{"compound": "OH-covered Cu2O(100) (5.6 bridging OH per nm²), a model for native Cu oxide", "system": "reaction O-[C6H11]* + Hf(NMe2)4 → O-Hf(NMe2)3* + [C6H11]NMe2 (Hf(NMe2)4 = tetrakis(dimethylamido)hafnium) at a full inhibitor layer of 3-hexyne (bound by hexyne + H* → C6H11*; 2.8 per nm²), less one molecule per cell,, supercell area of 1.43 nm²", "method": "r²SCAN+rVV10", "remark": "an unconfirmed saddle", "reacting C-N distance at the transition state [Å]": 1.35, "reacting Hf-O distance at the transition state [Å]": 1.92, "reacting C-O distance at the transition state [Å]": 2.01, "reacting Hf-N distance at the transition state [Å]": 3.27}